Simulation summary

Compound & Symmetry & System & Functional & Remark & Result \\
\hline
ThNi3(010) slab & Cmcm, no. 63 & spin-restricted & r²SCAN+rVV10 & - & workfunction 2.88 eV \\
Mg2CdBeS4 & Pmn21, no. 31 & Ag replacing Cd (Ag_Cd) & the study of a defect (r²SCAN+rVV10, against HSE06's band edges, with one trapped carrier's self-interaction removed) & - & defect formation energy E_f (E_F at midgap, most favorable chemical potentials) 0.25 eV \\
cristobalite-like germanium diselenide & I-42d, no. 122 & As replacing Se (As_Se) & r²SCAN+rVV10, against HSE06's band edges & - & distance of the deepest charge transition level from the closer band edge 1.12 eV; donor ionization energy 2.03 eV; dopant acceptor ionisation energy from the valence-band edge 1.25 eV \\
C15 LaNi2 & Fd-3m, no. 227 & - & r²SCAN & - & net magnetization 0.00 μB/atom \\
EuHf3N5 & Cmcm & - & r²SCAN & the magnetic order is undecided & net magnetization 0.67 μB/atom \\
RbK3Cu4Te4 & P-3m1, no. 164 & - & r²SCAN & - & formation energy from the elements -0.71 eV/atom \\
CsLa3In2Se6 & P-1, no. 2 & - & r²SCAN & - & formation energy from the elements -1.74 eV/atom \\
ScInS3 & Pnma, no. 62 & - & HSE06 & - & calculated E_gap 3.20 eV \\